1. Si: silicon with 1 C added and 3 Si removed, in charge state −2, structure caa1a2: r2SCAN meta-GGA energy relative to the initial configuration -2.01 eV
2. HfO2: the (−111) surface of monoclinic HfO2 with 1 N, 1 O and 2 H added, structure 5c33ff: r2SCAN meta-GGA energy relative to the initial configuration -5.16 eV
3. SiC: 4H-SiC with 2 Al and 3 C added, and 2 Si removed, in charge state −1, structure dd16aa: PBEsol energy relative to the initial configuration 1.09 eV